[rev-vdW-DF2] reaction Ni(CH2CHCH2)(Cp)* → Ni(CH2CHCH)(Cp)* + H* on Si-terminated NiSi2(111) precovered with 5.2 CH2CHCH2 per nm², 1.15 nm² cell (remark: this method missed its lab check on clean surfaces' barriers; the layer has a lower arrangement that the search missed; the surface itself rearranges; counts from the reactant's rearranged layer; the top may be too high, as its layer is in a higher form than the reactant's; the search may have missed a lower arrangement of the layer): energy of the transition state relative to the gas-phase reactant = 1.39 eV
[r2SCAN+rVV10] a free-standing (111) film of 10 cation layers cut from polar orthorhombic (Pca21) HfO2, polar axis c, with 4 H2O taken up on each face and 1 × (H⁺ taken off on the positive face and H⁺ added on the negative face) per 45 Å² cell (remark: not checked against measurements): polar displacement in the film's middle as a share of the bulk's (along the bulk's direction) = 103 %, polar displacement of the cations relative to the anions in the film's middle (in-plane magnitude) = 0.234 Å, polar displacement of the cations relative to the anions in the film's middle (toward the positive face) = 0.180 Å
[r2SCAN+rVV10] α-cristobalite SiO2(101) with 4.9 single silanols per nm², band of the Si-O stretch of OH bonded to Si (mixed with the bend of OH bonded to Si; motion of the slab's own bonds; the lower in wavenumber of 2 such; one mode per cell) at the reacting site after the step O-SiMe3* + BCl3 → O-BCl2* + SiMe3Cl (earlier: SiMe3(NMe2) binds at O-H and loses NMe2 as HNMe2), 1.6 nm² cell (remark: the product may have lower forms): mean length of the stretching bonds = 1.631 Å, Cartesian force constant between the bond's two atoms (along the bond) = 26.1 eV/Å², share of the named motion in the band = 45 %
[DFT (r2SCAN)] amorphous In-Ga-Zn oxide (In:Ga:Zn = 1:3:2), O atom (bonded to 1 Ga and 2 Zn; 3.56 Å from the defect) at interstitial H (charge -1; as a hydroxyl; nearest metals Zn at 2.4 Å, Zn at 2.4 Å, Zn at 2.4 Å, Ga at 2.6 Å and In at 2.7 Å) (remark: such values missed their lab check; a learned potential made the glass; metals trap two of the electrons, and in HSE06 such forms are almost never as stable as charge +1; includes a lasting rearrangement of the glass): quadrupole coupling C_Q of ¹⁷O = 4.83 MHz, field-gradient asymmetry η = 0.84
[DD-r2SCAN] zincblende ZnS, Sc_Zn center, in its lowest form at each charge (remark: not checked against measurements): relaxation volume (charge +1, Fermi level at the valence band top) = 13.1 Å³, relaxation volume (charge +1, Fermi level at the conduction band bottom) = 23.0 Å³, slope of the formation energy with tensile biaxial strain in the (001) plane (charge +1, Fermi level at the valence band top) = -52 meV/%, slope of the formation energy with tensile strain under uniaxial stress along [110] (charge +1, Fermi level at the valence band top) = -27 meV/%
[hybrid DFT (HSE06)] GaN, Au_Ga center, charge 0, spin 1, about Cs symmetry, nucleus: N with 3 Ga at 1.93 to 1.95 Å and 1 Au at 2.20 Å, 2.2 Å from the atom with the most spin, mean of 2 alike (remark: the ground state is unsure): isotropic ¹⁴N hyperfine coupling a = 17.6 MHz, axial ¹⁴N hyperfine coupling b (A∥ = a + 2b) = 9.90 MHz, quadrupole coupling eQVzz/h of ¹⁴N = 2.75 MHz, field-gradient asymmetry η = 0.10, net spin on the atom (in its Voronoi cell) = 0.414 electrons, net s spin on the atom (in its PAW sphere) = 0.017 electrons
[r2SCAN on HSE06 geometries] monoclinic ZrO2, V_O–La_Zr pair, charge +2, spin 1/2, on the O site with 3 Zr at a mean 2.09 Å, about C1 symmetry: net spin on all the La atoms = 0.00 electrons, net spin on all the O atoms = 1.05 electrons, net spin on all the Zr atoms = -0.04 electrons
[hybrid DFT (HSE06)] GaP, H_i–Cd_Ga pair, charge -1, spin 1/2, about C3v symmetry, nucleus: P with 3 Ga at 2.32 to 2.33 Å and 1 Cd at 2.50 Å, 5.6 Å from the atom with the most spin, mean of 3 alike (remark: this charge is never the stable one; the isotropic part lacks core polarization): isotropic ³¹P hyperfine coupling a = 48.9 MHz, axial ³¹P hyperfine coupling b (A∥ = a + 2b) = 4.10 MHz
[DFT (r2SCAN)] Cd-doped InAlP2 (P-4m2, 3.12% of Al sites substituted, 3.4×10²⁰ cm⁻³), ordered alloy, periodic array of neutral dopants, at the undoped r2SCAN lattice (remark: the same calculation in HSE06 missed its lab check): change from spin-orbit coupling in the optical effective mass (undoped host with as many holes in rigid bands) = 3 %
[HSE06+rVV10 on r2SCAN+rVV10 geometries] single Cd atom on freestanding pristine monolayer 1T-HfS2 (remark: the same calculation in r2SCAN+rVV10 missed its lab check): binding energy (at its deepest site, against the free atom, positive if bound) = 0.22 eV
[optB86b-vdW on r2SCAN geometries] RhAl [Pm-3m, cubic], Sn_Al center, rich limits set by the pure elements or spontaneous vacancies, ignoring other compounds (remark: not checked against measurements): solution energy (Rh-rich, Sn from bulk Sn) = 0.27 eV, solution energy (Al-rich, Sn from bulk Sn) = 2.00 eV
[ωB97M-V/SMD//B3LYP-D4] aqueous-phase Ge–Si bond scission by HF + H3O⁺ in the SiGe model cluster GeH(OH)2-SiH3, 3 further explicit waters, etchant at 1 mol/L, its parts already together, an alternative to the lowest path found, associative path (remark: this method missed its lab check; ωB97M-V's barriers for Ge and SiGe are far above those from measured etch rates): Gibbs energy barrier at 25 °C (largest rise from the reactants or any minimum reached first) = 181.4 kJ/mol
[r2SCAN on HSE06 geometries] sapphire (Al2O3), Si_Al–Ga_Al pair, charge 0, spin 1/2, about C3 symmetry, nucleus: O with 1 Si at 1.81 Å and 2 Al at 1.83 to 1.88 Å, 2.36 Å from the atom with the most spin, mean of 3 alike (remark: this charge is never the stable one; in a test radical the isotropic part was over 25% off the all-electron value): isotropic ¹⁷O hyperfine coupling a = -47.0 MHz, axial ¹⁷O hyperfine coupling b (A∥ = a + 2b) = -4.92 MHz
[HISS + one-dimensional multiphonon theory with HSE06 coupling] rutile (TiO2), Ru_Ti center, net spin 2 μB at charge +2 and 3 μB at charge +1 (remark: a lower electronic state was found; depends on the cell's size; the host also self-traps holes; such values missed their lab check badly, and real capture can be far faster): direct multiphonon capture cross-section at 300 K (hole capture at charge +1) = 6.9e-15 cm²
[r2SCAN+rVV10] La/Nb co-substituted Pca2₁ ZrO2 (La on 6.25% of cation sites, Nb on 6.25% of cation sites), clamped to the polar phase's (001) plane at +2% biaxial strain, in its own lowest orientation, one quasi-random Zr28La2Nb2O64 cell (remark: not checked against measurements): energy relative to the polar Pca21 film = -9.8 meV per formula unit
[DFT (r2SCAN)] CoAl [Pm-3m, cubic], in tension along [221], other stresses relaxed (remark: run without spin, though a magnetic state lies lower at the highest stress): transverse strain (perpendicular to the load and to [1-10], at 1% tensile strain) = -0.3 %, transverse strain (perpendicular to the load and to [1-10], at 2.5% tensile strain) = -0.6 %, transverse strain (perpendicular to the load and to [1-10], at 5% tensile strain) = -1.2 %, transverse strain (perpendicular to the load and to [1-10], at 7.5% tensile strain) = -1.7 %, transverse strain (perpendicular to the load and to [1-10], at 10% tensile strain) = -2.2 %, transverse strain (perpendicular to the load and to [1-10], at 12.5% tensile strain) = -2.8 %
[r2SCAN+rVV10//rev-vdW-DF2] the reaction ZrCpCl3* + SiCl3* → ZrCpCl2* + SiCl4* on Si-terminated ZrSi2(021) (axes c < a < b) (remark: the same calculation in rev-vdW-DF2 missed its lab check; only an estimate, as no saddle converged; further bonds break past the saddle): activation barrier from the separately adsorbed reactants = 0.77 eV
[DFT (r2SCAN)] amorphous In-Ga-Zn-O (In:Ga:Zn = 2:1:3), O atom (bonded to 1 In and 3 Zn; to 1 In and 2 Zn without the defect; 2.95 Å from the defect) at interstitial H (charge -1; as H on metal; nearest metals Zn at 1.7 Å, Zn at 1.7 Å, Zn at 2.6 Å, Zn at 2.7 Å and Zn at 3.0 Å) (remark: such values missed their lab check; a learned potential made the glass; usually not the lowest form at this charge; includes a lasting rearrangement of the glass): quadrupole coupling C_Q of ¹⁷O = 2.10 MHz, field-gradient asymmetry η = 0.55
[DFT (r2SCAN)] amorphous In-Ga-Zn-O (In:Ga:Zn = 3:1:2), In atom (bonded to 5 O; to 6 O without the defect; 2.10 Å from the defect) at an O vacancy with one H 3.3 Å away (charge -1; as H on metal; the missing O was bonded to 3 In and 1 Zn; the metals nearest to the vacant site are In at 1.7 Å, In at 2.1 Å, In at 2.5 Å, In at 2.7 Å and Zn at 3.7 Å) (remark: not checked against measurements; a learned potential made the glass; it may ionize in a larger cell; metals trap two of the electrons, and in HSE06 such forms are almost never as stable as charge +1; without the cell's charged background, about 0.2 eV higher per unit of positive charge; with the core hole its sign may differ): initial-state In 1s binding-energy shift (relative to its element's mean in the defect-free film) = 0.31 eV, initial-state In 1s binding-energy shift (relative to the same atom without the defect) = 0.42 eV
[CCSD(T)//ωB97X-D3(BJ)] the gas-phase dissociation HfCl3(O2CH) → HfCl2(O2CH) + Cl (remark: not checked against measurements): bond dissociation energy at 0 K = 5.19 eV
[HSE06-D3(BJ)//r2SCAN+rVV10] Si(110), with one H on each top Si atom, reaction Si-H* + AlMe3 → Si-AlMe2* + CH4 (ligand exchange on a hydrogen-ended surface), 1.25 nm² cell (remark: its k-points omit Γ, so the gap may be too wide): lowest unoccupied level of the slab (after the step, with any gaseous product gone, relative to vacuum) = -2.89 eV
[DFT-PBEsol] Co2Si [Pnma, orthorhombic], Co randomly substituted for Si, 6.2 per 100 lattice sites, or 19% of the Si sites, begun with parallel moments: density = 8.16 g/cm³, volume change from the perfect crystal with as many sites (uncertain by 0.5 points or more) = 0.6 %
[r2SCAN+rVV10] bare Nb(110) following hydrogen adsorption, 4.3 × 10¹⁴ cm⁻² H added, 0.92 nm² cell (remark: this method missed its lab check on level shifts): work function = 4.55 eV, change in work function from the unmodified surface = -0.14 eV
[LC-ωPBE] Ge DB backed by three Ge atoms near the Ge(001)/Al2O3 interface, 0.6 Å into the Ge from interface 2, the lower (001) face of Ge against Al2O3, total charge 0, reaction: among the atoms of Ge• + HCl, a step that breaks O-Al, Al-Cl, O-H and Al-Cl and forms Ge-Cl, Ge-H and Al-O (remark: one path at one site in one model; a more direct path may be much lower; not checked against measurements): energy of the transition state relative to the neutral dangling bond alone and HCl in the gas = 1.62 eV
[PBE0-D3(BJ)//ωB97X-D3(BJ)] gas-phase protolysis Cu(P(CH3)3)(acac) + N2H4 → Cu(P(CH3)3)(NH2NH) + Hacac, Hacac: acetylacetone (enol), acac: acetylacetonate (remark: the same calculation in ωB97M-V missed its lab check on transition metals' reaction enthalpies): reaction enthalpy at 298 K = 112.1 kJ/mol
[rev-vdW-DF2] elementary step Al(CH3)2Cl* → Al(CH3)2* + Cl* on the Al/Ni-terminated NiAl(110) surface precovered by 1.2 iPr-dad nm⁻², 1.64 nm² cell, iPr-dad: 1,4-diisopropyl-1,4-diazabutadiene (remark: this method missed its lab check on clean surfaces' barriers; the saddle has no imaginary mode on a rigid slab; the clean surface's cell may differ in width): energy of the transition state less that on the clean surface, both relative to the gas = -0.26 eV
[DD-PBE0 on HSE06 geometries] argutite (GeO2), H_i–As_Ge pair, charge +1, spin 1/2, about C1 symmetry, nucleus: Ge with 6 O at 1.85 to 1.91 Å, 3.41 Å from the atom with the most spin (remark: this charge is never the stable one; the isotropic part lacks core polarization): isotropic ⁷³Ge hyperfine coupling a = -15.3 MHz, axial ⁷³Ge hyperfine coupling b (A∥ = a + 2b) = -0.38 MHz
[RPBE at r2SCAN's lattice] beta-SiC, H_i–C_Si pair, 3C polytype, charge 0, C3v symmetry, local vibrational mode: the highest of 5, mainly a stretch of C-H (remark: rough, as the stretch pulls hard on its neighbours): harmonic wavenumber = 2813 cm-1
[LAK on r2SCAN geometries] amorphous In-Ga-Zn oxide (In:Ga:Zn = 1:3:6), Zn atom (with a share of the trapped electrons; neighbours O at 1.91 and 1.91 Å; nearest metal Ga at 2.45 Å; 1.52 Å from the defect) at an O vacancy (charge 0; the missing O was bonded to 1 Ga and 3 Zn; nearest metals Zn at 1.5 Å, Ga at 1.6 Å, Zn at 2.0 Å, Zn at 2.7 Å and Zn at 3.5 Å) (remark: such values missed their lab check; a learned potential made the glass): quadrupole coupling C_Q of ⁶⁷Zn = 50.8 MHz, field-gradient asymmetry η = 0.30
[r2SCAN+rVV10//rev-vdW-DF2] reaction AlH(CH3)2* → Al(CH3)2* + H* on Al-terminated θ-CuAl2(001) precovered with 2.2 dmap per nm², 1.83 nm² cell, dmap: 1-dimethylamino-2-propoxide (remark: the same calculation in rev-vdW-DF2 missed its lab check on clean surfaces' barriers; the surface itself rearranges): reverse activation barrier from the separately adsorbed products = 0.39 eV, energy of the transition state relative to the gas-phase reactant = -0.92 eV
[r2SCAN with a full core hole] amorphous oxide of In and Zn in the atomic ratio 5:1, O atom (neighbours In at 2.08 Å (which has 6 O), In at 2.22 Å (6 O), Zn at 2.25 Å (5 O), In at 2.27 Å (6 O)), defect-free, quenched sample 2, 1 eV broadening, energy scale calibrated to ZnO's measured peak (remark: such values missed their lab check; a learned potential made the glass): peak energy of the O K-edge absorption (5th of 5 peaks) = 543.7 eV
[r2SCAN+rVV10 on rescaled PBEsol geometries] Co [Fm-3m, cubic], silicon as a solute on the (111) face, unreconstructed, with the B step (close-packed, with a triangular microfacet), on the vicinal (332) surface with terraces 11.3 Å wide, one Si per 7.3 Å of step, with Si in place of a top-layer Co atom at the step's foot: magnetic moment of Si = 0.0 μB